Calculated properties

* gas-phase dissociative ionization e⁻ + GaMe2(iPr-amd) → GaMe2⁺ + iPr-amd + 2 e⁻, iPr-amd: N,N'-diisopropylacetamidinato: B2GP-PLYP-D3(BJ)//ωB97X-D3(BJ) (remark: not checked against measurements) thermochemical reaction threshold ΔE(0 K) 10.37 eV
* unsupported (010) nanosheet comprising 2 cationic layers of orthorhombic Pca21-HfO₂, polar c axis, 2 O replaced with F (2 F per O) on each face of a 26 Å² surface cell: r2SCAN+rVV10 (remark: not checked against measurements; the bare film is only metastable; it may have no barrier to the lower form; only metastable) reaction energy relative to the bare film per O replaced by 2 F, consuming HF and releasing H₂O (negative if favorable) -2.506 eV, change in ionization potential relative to the bare film (from the bulk VBM, averaged over both surfaces) 2.52 eV
* amorphous InGaZnO4, O atom (bonded to 2 In and 2 Ga; to 2 Ga and 1 Zn without the defect; 1.70 Å from the defect) at an O vacancy with one H 4.1 Å away (charge -1; as H on metal; the missing O was bonded to 2 Ga and 1 Zn; the metals nearest to the vacant site are In at 2.0 Å, In at 2.1 Å, In at 2.4 Å, Ga at 2.8 Å and Ga at 3.5 Å): HSE06 on r2SCAN geometries (remark: such values missed their lab check; a learned potential made the glass; it may ionize in a larger cell; metals trap two of the electrons, and in HSE06 such forms are almost never as stable as charge +1) C_Q (e²qQ/h) of ¹⁷O 2.11 MHz
* amorphous In-Ga oxide (In:Ga = 1:2), O atom (bonded to 1 In and 2 Ga; 3.98 Å from the defect) at an O vacancy holding one H (charge -1; as H on metal; the missing O was bonded to 2 In and 2 Ga; nearest metals In at 1.8 Å, Ga at 2.0 Å, In at 2.1 Å, Ga at 2.5 Å and Ga at 3.7 Å): r2SCAN (remark: not checked against measurements; a learned potential made the glass; metals trap two of the electrons, and in HSE06 such forms are almost never as stable as charge +1; without the cell's charged background, about 0.2 eV higher per unit of positive charge; with the core hole its sign may differ) ΔE_B(O 1s, initial state) with respect to the pristine-film O average -0.24 eV, initial-state O 1s core-level binding energy shift relative to the same atom in the defect-free structure -0.07 eV
* amorphous phase of In-Ga-Zn-O with 10:1:1 cation stoichiometry, Zn atom (bonded to 5 O; to 4 O without the defect; 3.89 Å from the defect) at an O vacancy holding two H (charge 0; as two H on metals; the missing O was bonded to 3 In and 1 Ga; nearest metals Ga at 1.8 Å, In at 2.3 Å, In at 2.4 Å, In at 2.5 Å and In at 3.6 Å): HSE06 on r2SCAN geometries (remark: such values missed their lab check; a learned potential made the glass; includes a lasting rearrangement of the glass) ⁶⁷Zn NQCC (C_Q) 18.2 MHz
* RuSi (Pm-3m), in uniaxial strain normal to (100), lateral lattice held: r2SCAN (remark: run without spin, though a magnetic state lies lower at the highest stress) relative change in volume ΔV/V_0 under 1.2% tensile strain 1.2 %, relative change in volume ΔV/V_0 under 3% tensile strain 3.0 %, relative change in volume ΔV/V_0 under 6% tensile strain 6.0 %, relative change in volume ΔV/V_0 under 9% tensile strain 9.0 %
* reaction Pt(PF3)* → Pt* + PF3* on Si-terminated PtSi(011) (axes b < a < c) precovered with 12.7 Pt per nm², A = 1.58 nm²: harmonic transition-state theory on r2SCAN+rVV10//rev-vdW-DF2 (remark: the same calculation in rev-vdW-DF2 missed its lab check on clean surfaces' barriers; the surface itself rearranges; the layer rearranges into a lower form than its reference; an adsorbed state may be short-lived; the layer has a lower arrangement that the search missed; the barrier may be far too high, as the path may not begin at the reactant's lowest pose; counts from the reactant's rearranged layer; the top may be too high, as its layer is in a higher form than the reactant's; the layer is metastable; only an estimate, as no saddle converged) log10 k_fwd (s⁻¹) at 200 °C 7.6, log10 k_fwd (s⁻¹) at 300 °C 8.3, log10 k_fwd (s⁻¹) at 400 °C 8.9
* bare TiN(100), surface N atom (bonded to 5 Ti, and to Ti of the adsorbate; level with the adsorbate-free surface's top heavy atom) beside intact adsorbed TiF4, coverage 0.86 per nm²: r2SCAN ΔSCF on r2SCAN+rVV10 geometries (remark: its lab check passed, but had no case like this) N 1s binding energy (referenced to the Fermi level, calibrated to one measured line) 397.63 eV, N 1s core-level shift with respect to the substrate line 0.42 eV, ΔBE_initial(N 1s) vs. substrate peak 0.34 eV, core-hole screening contribution to the N 1s BE shift relative to the substrate signal 0.08 eV
* gaseous AlEtCl2, name: dichloro(ethyl)aluminium: G0W0@ωB97X-D3(BJ)//ωB97X-D3(BJ) (remark: not checked against measurements) binding energy of occupied level 2, counted from the highest, with levels of like energy grouped 11.8 eV, binding energy of occupied level 3, counted from the highest, with levels of like energy grouped 12.1 eV, binding energy of occupied level 4, counted from the highest, with levels of like energy grouped 12.6 eV, binding energy of occupied level 5, counted from the highest, with levels of like energy grouped 13.1 eV, binding energy of occupied level 6, counted from the highest, with levels of like energy grouped 13.2 eV, binding energy of occupied level 7, counted from the highest, with levels of like energy grouped 13.6 eV
* Ge substituting for Rh at the Σ5 (310)[001] symmetric tilt grain boundary in CsCl-type RhAl, one solute atom per 0.84 nm²: RPBE (remark: not checked against measurements) E_seg at the most stable segregation site, relative to a substitutional site in bulk RhAl (negative if bound) -1.93 eV
* GaN, (S_N + Fe_Ga) complex, charge +1, spin 5/2, about C3v symmetry, nucleus: N with 4 Ga at 1.96 to 1.98 Å, 2.79 Å from the atom with the most spin: HSE06 nitrogen-14 hyperfine interaction tensor eigenvalue closest to zero 0.95 MHz, ¹⁴N HFC principal value A_ii (second largest in magnitude) 0.95 MHz, largest-magnitude principal component of the nitrogen-14 hyperfine interaction 2.23 MHz, core polarisation term of the ¹⁴N isotropic HFCC -0.24 MHz
* bixbyite In₂O₃, (Zr_In + Mg_In) complex, charge +1, spin 1/2, on the In site with 6 O at a mean 2.18 Å and the In site with 6 O at a mean 2.19 Å, about C1 symmetry, nucleus: In with 6 O at 2.12 to 2.29 Å, 2.29 Å from the atom with the most spin: HSE06 e²Qq/h of ¹¹⁵In 185 MHz, quadrupolar asymmetry parameter η_Q 0.52, atomic spin population (Voronoi partitioning) -0.005 electrons, N_s↑ − N_s↓ in the atom's PAW sphere -0.002 electrons, local p-channel spin population (PAW-sphere projection) -0.004 electrons, d contribution to the site's PAW-sphere spin magnetisation -0.001 electrons
* HfO₂ (polar orthorhombic, Pca2_1) co-doped with Al on 3.12% and Y on 3.12% of cation sites, with charge-compensating vacancies on 1.56% of the O sublattice, fully relaxed, one Hf₃₀AlYO₆₃ special quasirandom structure (SQS), single-domain, x_1 along the long axis and x_3 along P, with P referenced to fluorite: PBEsol (remark: not checked against measurements) stress-form piezoelectric constant (e33) -1.37 C m⁻², stress-form piezoelectric constant (e31) -1.67 C m⁻², stress-form piezoelectric constant (e32) -1.38 C m⁻², stress-form piezoelectric constant (e15) -0.22 C m⁻², stress-form piezoelectric constant (e24) 0.70 C m⁻²
* amorphous HfO₂ film on amorphous InGa₃Zn₂O₈, added F atom (bonded to 1 Zn at 2.12 Å and 1 Hf at 2.12 Å with an angle of 124°; at the interface) at an O vacancy with added 2 F (charge 0; 0.3 Å into the amorphous HfO2 from the interface) in a stack: HSE06 (remark: one small model of the interface) F IAO charge (ground state) -0.57 e
* single tantalum adatom on platinum (111) subjected to 1.5% in-plane biaxial compression: transition-state theory on PBEsol with r2SCAN+rVV10's prefactor (remark: not checked against measurements) single-path hopping rate in the most favourable direction at 25 °C 3.2e+09 s⁻¹, single-path hopping rate in the most favourable direction at 100 °C 1.3e+10 s⁻¹, single-path hopping rate in the most favourable direction at 250 °C 6.2e+10 s⁻¹, single-path hopping rate in the most favourable direction at 400 °C 1.5e+11 s⁻¹
* B3 AlP, Ag_Al: HSE06 r_min(Ag–P), charge state q = +1 2.50 Å, distance of the Ag atom from the lattice site, charge +1 0.01 Å, r_min(Ag–P), charge state q = -2 2.43 Å, distance of the Ag atom from the lattice site, charge -2 0.06 Å
* amorphous phase of In-Ga-Zn-O with 3:2:1 cation stoichiometry, In atom (neighbours O at 2.11, 2.19, 2.19, 2.19 and 2.25 Å; H at 1.89 Å; nearest metal Ga at 3.07 Å; 1.89 Å from the defect) at an O vacancy holding one H (charge -1; as H on metal; the missing O was bonded to 2 In and 1 Ga; nearest metals In at 1.9 Å, In at 2.1 Å, Ga at 2.4 Å, Ga at 3.3 Å and Ga at 3.4 Å): r2SCAN (remark: not checked against measurements; a learned potential made the glass; it may ionize in a larger cell; metals trap two of the electrons, and in HSE06 such forms are almost never as stable as charge +1; without the cell's charged background, about 0.2 eV higher per unit of positive charge; with the core hole its sign may differ) ΔE_B(In 1s, initial state) with respect to the pristine-film In average -0.13 eV, initial-state In 1s core-level binding energy shift relative to the same atom in the defect-free structure 0.15 eV
* InAl3P4 (P-43m), Au on In's site, an ordered alloy: r2SCAN (remark: the spin is unsure) number of unpaired electrons in the +1 charge state 3, number of unpaired electrons in the -1 charge state 1, number of unpaired electrons in the -2 charge state 0.0, local magnetic moment on the Au atom in charge state +1, within its PAW sphere 0.45 μB, local magnetic moment on the Au atom in charge state -1, within its PAW sphere 0.20 μB
* gas-phase reaction Ir(Me-amd)(CO)2 → Ir(CO)2 + Me-amd, Me-amd: N,N'-dimethylacetamidinato: a collision-limit estimate on CCSD(T)//PBE0-D3(BJ) (remark: not checked against measurements; spin-orbit coupling is treated only roughly; the program warned about an electronic state) upper-limit estimate of log10(k_∞ / s⁻¹) at T = 200 °C -27.6, upper-limit estimate of log10(k_∞ / s⁻¹) at T = 300 °C -19.4, upper-limit estimate of log10(k_∞ / s⁻¹) at T = 400 °C -13.6
* the reaction Ti(N(CH3)2)2Cl2(g) + 4 SiH3N(CH3)2(g) → TiSi2(s) + 6 CH3NCH2(g) + 2 SiH3Cl(g) + 6 H2(g): rev-vdW-DF2 (remark: this method missed its lab check, putting depositions too far uphill) ΔE_elec of reaction 8.52 eV, Gibbs reaction energy at 200 °C, all gases at 1 bar each 1.79 eV, Gibbs reaction energy at 300 °C, all gases at 1 bar each 0.64 eV, Gibbs reaction energy at 400 °C, all gases at 1 bar each -0.52 eV
* Ga3AlP4 (P-43m), Ti on Al's site, an ordered alloy, in the growth that favours it most, with chemical potentials relative to the elements of -1.6 eV for Ti and -0.45 eV for Al: r2SCAN with HSE06 band edges (remark: the defect may not keep this charge in a larger cell; not checked against measurements) defect formation energy of the -2 charge state for E_F at the valence band edge 6.55 eV
* amorphous phase of In-Ga-Zn-O with 4:2:3 cation stoichiometry, O atom (of those within 4 Å) whose 1s level changes most at an O vacancy (charge +2): r2SCAN with a full core hole (remark: such values missed their lab check; a learned potential made the glass; some sites aren't minima in HSE06; some sites include a lasting rearrangement of the glass) 1σ scatter of the O K-edge XAS center-of-gravity shift over 24 sites 0.19 eV, O K-edge NEXAFS centroid shift from the defect-free reference at the same atom, averaged over 5 sites with 2 In, 1 Ga and 1 Zn nearest neighbors 0.04 eV, mean change in the first moment of the O K-edge absorption spectrum of each atom on introducing the defect, over the 3 O atoms bonded to 3 In -0.06 eV, mean O K-edge XAS centroid shift for the 3 sites bonded to 3 In and 1 Zn, relative to the same atom in the defect-free structure -0.08 eV
* AlN(0001) with 3/4 ML of F (1 ML = one per top-layer Al atom), surface Al atom (bonded to 3 N and F; 1.8 Å below the adsorbate-free surface's top heavy atom) beside intact adsorbed CO, at a coverage of 1.00/nm²: r2SCAN ΔSCF on r2SCAN+rVV10 geometries (remark: its lab check passed, but had no case like this; the slab has an unscreened polarization field; the slab's own field lowers the top's lines by roughly 0.55 eV against the substrate's; its calibration, in a metal, may not carry over; a bond of the surface opens) E_B(Al 2p3/2) (adsorbate-free surface E_vac = 0, calibrated to one experimental line) 81.08 eV
* NiAl (Pm-3m), dissolved Cr, rich limits set by the pure elements or spontaneous vacancies, ignoring other compounds: r2SCAN (remark: this method missed its lab check; this route is in doubt) Q (V_Ni mechanism, equilibrium, Ni-rich, from the most stable site) 5.15 eV, activation energy for Ni-vacancy-mediated diffusion at equilibrium under Al-rich conditions, referenced to the most stable site 2.79 eV
* clean Si₀.₅Ge₀.₅(100) p(2×2) with asymmetric dimers, etch step (*Ge)(*GeCl)(*Si)SiCl → (*Ge)(*Si)SiCl2 + *Ge (Cl moving from its neighbour; once the site has reacted with 1 Cl2), in-plane cell area of 1.22 nm²: HSE06-D3(BJ)//r2SCAN+rVV10 (remark: not checked against measurements; one random arrangement of the alloy) reaction energy 1.18 eV
* Ga at the coincidence interface of Cu(111) with O-terminated α-quartz SiO2(0001), one solute atom per 0.66 nm², matched at 4:1 surface cells, rotated by 0°, SiO2 strained by 2.8% and 2.8%: RPBE (remark: not checked against measurements; an idealized interface, with no sites tried inside the SiO2) solute segregation energy to the lowest-energy site from a substitutional site in bulk Cu (negative if bound) -0.54 eV
* attack of aqueous OH⁻ that breaks the Si–Si bond of the Si cluster model SiH₃-SiH₃, 1 M etchant, 2 more waters treated explicitly, associative channel: PBE0-D3(BJ)/SMD//B3LYP-D4 (remark: this method missed its lab check; in ωB97M-V/SMD it lies below a neighboring minimum, so is no barrier from that side) Gibbs free energy ΔG at 25 °C of the second transition state, in which the Si–Si bond breaks, referenced to infinitely separated reactants 29.4 kJ mol⁻¹
* Si₃N₄/Al₀.₂₅Ga₀.₇₅N stack with interfaces on the polar Al₀.₂₅Ga₀.₇₅N faces, N vacancy (charge +1; 1.2 Å into the amorphous Si3N4 from the interface at the metal face (0001) of Al0.25Ga0.75N; nearest its centre are Ga at 1.8 Å, Si at 1.8 Å and Si at 1.8 Å) in a stack: PBEsol on HSE06 geometries (remark: atoms' shifts narrowly missed their lab check; one small model of the interface) defect-induced initial-state N 1s CLS of a single atom at 3.6 Å from the centre of the defect 0.34 eV, defect-induced initial-state Ga 2p CLS of a single atom at 3.6 Å from the centre of the defect 0.43 eV
* H at an interstitial site in amorphous In-Ga-Zn oxide (In:Ga:Zn = 4:1:1 at. ratio), structure 6, 174 atoms per cell: HISS + transition-state theory with r2SCAN prefactors (remark: a learned potential made the glass; the activation energy is too high, to judge by measurements) log D_0 (base 10, D_0 in cm²/s) from the Arrhenius relation D = D_0 exp(-E_a/kT), q = +1, 100 to 400 °C 0.6
* a-InGaO (In:Ga = 2:1), O atom (neighbours Ga at 1.97 Å (which has 4 O), In at 2.17 Å (5 O), In at 2.22 Å (6 O), In at 2.24 Å (5 O); 2.65 Å from the defect) at an O vacancy (charge 0; the missing O was bonded to 4 In; nearest metals In at 1.8 Å, In at 1.9 Å, In at 2.4 Å, In at 2.5 Å and Ga at 3.5 Å), broadening width 1 eV, energies corrected to reproduce the experimental peak in ZnO: r2SCAN with half a core hole (remark: such values missed their lab check; a learned potential made the glass) O K-edge absorption threshold (taken at a cross-section of 0.25 Mb) 531.86 eV, O K-edge XAS intensity-weighted average energy (IWAE, 528–548 eV) 538.42 eV, O K-edge XAS peak position (1st of 3 peaks) 533.8 eV, photon energy of O K-edge absorption peak 2 of 3 538.6 eV, hν at O K-edge XAS peak 3 of 3 545.3 eV
* the gas-phase dissociative ionization e⁻ + Zr(tBu)(OMe)3 → Zr(tBu)(OMe)2 + OCH3⁺ (rearranged) + 2 e⁻: PBE0-D3(BJ)//ωB97X-D3(BJ) (remark: not checked against measurements) thermochemical reaction threshold ΔE(0 K) 12.21 eV
* gaseous C2H5, name: ethyl radical: G0W0@ωB97X-D3(BJ)//ωB97X-D3(BJ) (remark: not checked against measurements) binding energy of occupied level 7, counted from the highest, with levels of like energy grouped 15.9 eV, binding energy of occupied level 8, counted from the highest, with levels of like energy grouped 19.9 eV, binding energy of occupied level 9, counted from the highest, with levels of like energy grouped 20.6 eV, binding energy of occupied level 10, counted from the highest, with levels of like energy grouped 24.1 eV, binding energy of occupied level 11, counted from the highest, with levels of like energy grouped 24.6 eV